DFT results

Within r2SCAN, a (001)-oriented surface of BaIr2In5 (Immm) is found to have a γ_surf of 0.85 J/m^2.
Within r2SCAN+rVV10, the (11-20) surface of Bi3ScO6 (R-3) is found to have a γ_surf of 0.45 J/m^2.
Experiment gives CaCO3 (R-3c) a surface energy of 0.23 J/m² (single crystal, 298 K). Within r2SCAN+rVV10, the (10-17) surface of calcite CaCO3 (R-3c) (remark: perhaps lowered by a distortion) is found to have a γ_surf of 0.72 J/m^2.
A (11-21)-oriented surface of SbCl5 (P63/mmc) was studied in r2SCAN+rVV10, where its γ_surf equals 0.09 J/m^2.
A (20-21)-oriented surface of Zr3N (P6322) was studied in r2SCAN, where its γ_surf equals 2.08 J/m^2.
Within r2SCAN, the (301) surface of CaAs2 (I4122) (remark: perhaps lowered by a distortion) is found to have a γ_surf of 0.34 J/m^2.
Within r2SCAN, a (221)-oriented surface of Ca6Sn2NF (Fm-3m) (remark: may be polar) is found to have a γ_surf of 0.88 J/m^2.
The (001) surface of Ca2Pt7InP3 (I-4m2) was studied in r2SCAN, where its γ_surf equals 1.33 J/m^2.
A (21-31)-oriented surface of Gd3CdAlS7 (P63) was studied in r2SCAN, where its γ_surf equals 0.68 J/m^2.
A (001)-oriented surface of Ag2MgSnTe4 (I-42m) was studied in r2SCAN+rVV10, where its γ_surf equals 0.31 J/m^2.
The (111) surface of Ba2Sr2CaTi5O15 (Amm2) was studied in r2SCAN, where its γ_surf equals 1.22 J/m^2.
A (100)-oriented surface of KPbBP2O8 (Cc) was studied in r2SCAN, where its γ_surf equals 0.52 J/m^2.